Calculations on a (1 0 0)-oriented surface of ordered Zr0.5Ti0.5AsTe (No. 44) (film thickness 5.4 Å) with DFT (r2SCAN) yield a work function of 4.12 eV. Calculations on a (0 0 1)-oriented surface of CaIrGa4 (No. 51) (film thickness 20.7 Å) with HISS yield a work function of 3.36 eV. Calculations on a (11-20)-oriented surface of FrCrSe2 (No. 160) (film thickness 3.9 Å) with revTPSS yield a work function of 3.10 eV. With hybrid DFT (HSE06), we obtain for a (0 0 1)-oriented surface of Ca5Pd2 (No. 15) (film thickness 3.8 Å) a work function of 2.67 eV. Calculations on a (11-20)-oriented surface of In3Se (No. 166) (film thickness 7.8 Å) with hybrid DFT (HSE06) yield a work function of 3.93 eV. Calculations on a (10-10)-oriented slab of MnNi5 (approximately 7 Å in thickness, {11-20}-oriented in the parent hexagonal frame, platinum in place of the outermost nickel) with DFT (PBEsol) yield a work function of 5.40 eV. Calculations on a (11-20)-oriented surface of LaYSeS (No. 160) (film thickness 12.1 Å) with hybrid DFT (HSE06) yield a work function of 2.30 eV. With hybrid DFT (HSE06), we obtain for the (11-20) surface of RuNiCu2 (R3m) (5.1 Å film) (remark: doubtful: the cells may be in different spin or electronic states, so their differences needn't come from the stated change) a work function of 4.27 eV. With N12, we obtain for the (100) surface of TaRuCu2 (I4/mmm) (9.1 Å film) a work function of 4.17 eV. With DFT (r2SCAN), we obtain for a (110)-oriented slab of WIr (roughly 8 Å in thickness, corresponding to a {100} face of the cubic parent) a work function of 4.90 eV. Calculations on a (0 1 0)-oriented surface of Ti6WIr5 (No. 65) (film thickness 19.3 Å) with SOGGA yield a work function of 4.48 eV. Calculations on a (101)-oriented slab of Au2In (t ≈ 9 Å, outermost In atoms replaced with Sn) with DFT (r2SCAN) yield a work function of 4.58 eV. Calculations on a (1 0 0)-oriented surface of Pt2Pd2Ni5 (No. 12) (film thickness 10.4 Å) with optPBE-vdW yield a work function of 4.96 eV. Calculations on the (001) surface of CoPSe (P213) (5.5 Å film) with DFT (LDA) yield a work function of 4.94 eV. Calculations on a (1 1 0)-oriented surface of BaMg3Ga2 (No. 12) (film thickness 8.8 Å) with DFT (r2SCAN) yield a work function of 3.03 eV. With hybrid DFT (HSE06), we obtain for an arsenic dopant on a selenium site (AsSe) in a sheet of titanium diselenide (TiSe2) (site fraction 1/24) (remark: doubtful) a work function of 5.77 eV. With DFT (r2SCAN), we obtain for a (0 0 1)-oriented surface of eta-AuSn4 (No. 68) (film thickness 6.5 Å) a work function of 4.15 eV. With DFT (r2SCAN), we obtain for the (11-20) surface of Ti2PtNiAl2 (P-6m2) (4.3 Å film) a work function of 4.68 eV. With DFT (r2SCAN), we obtain for a (1 0 1)-oriented surface of Rh3Si (No. 140) (film thickness 4.3 Å) a work function of 4.91 eV. Calculations on the (11-20) surface of MgSc2Au4In (R-3m) (9.4 Å film) with DFT (PBEsol) yield a work function of 4.02 eV. Calculations on the (100) surface of Nb6PtGa (I4/mmm) (7.1 Å film) with HSE12s yield a work function of 4.58 eV. Calculations on a (11-20)-oriented surface of Y4SnC2Bi (No. 187) (film thickness 5.4 Å) with hybrid DFT (HSE06) yield a work function of 2.67 eV. Calculations on the (100) surface of CaInAs (P4/nmm) (12.5 Å film) with DFT (r2SCAN) (remark: doubtful) yield a work function of 3.86 eV. With hybrid DFT (HSE06), we obtain for a (10-10)-oriented surface of Nb2IrAl3 (No. 194) (film thickness 4.5 Å) a work function of 3.71 eV. With hybrid DFT (HSE06), we obtain for a (1 1 0)-oriented surface of CaNi2In2 (No. 12) (film thickness 11.1 Å) a work function of 4.05 eV. With r2SCAN+SOC, we obtain for a (10-10)-oriented surface of BaPd2Au (No. 166) (film thickness 4.0 Å) a work function of 3.22 eV. With r2SCAN+SOC, we obtain for the (010) surface of Ca3PdCu (P21/m) (6.3 Å film) a work function of 2.69 eV. Calculations on a (100)-oriented slab of WRh2Co (~8 Å thick ({0001} of the parent hexagonal lattice)) with DFT (LDA) yield a work function of 5.30 eV. With DFT (r2SCAN), we obtain for a (110)-oriented slab of CaPdBi (t ≈ 7 Å, outermost Ca atoms replaced with La) a work function of 3.62 eV. Calculations on a (1 1 0)-oriented surface of MgHf2Ir3 (No. 123) (film thickness 6.7 Å) with MGGAC yield a work function of 4.53 eV. Calculations on a (1 1 1)-oriented surface of Sc6In2O (No. 225) (film thickness 20.5 Å) with DFT (LDA) yield a work function of 4.04 eV. With DFT (r2SCAN), we obtain for a (10-10)-oriented surface of TaMo5 (No. 164) (film thickness 3.9 Å) a work function of 4.13 eV.